First-principles data

Crystal; System; Method; Remark; Shortest bond length O-Zn [Å]; Longest bond length O-Zn [Å]
fluorinated wurtzite ZnO(10-10) slab, 11.9 F per nm²; "surface O atom (bonded to 4 Zn; 1.6 Å below the adsorbate-free surface's top heavy atom) beside intact adsorbed aniline, adsorbate coverage of 0.75 per nm²"; r2SCAN+rVV10; "the surface is metastable, as it has a lower form; a bond of the surface opens"; 1.87; 2.23